r2SCAN+rVV10 run on Pb2HgF6 in P-62c finished: volume = 14.3 Å³/atom